HSE run on AlHg2PSe2 (Imm2) finished: average volume per atom = 25.8 A^3/atom
r2SCAN+rVV10 run on BaLiGe2 (Pnma) finished: average volume per atom = 25.3 A^3/atom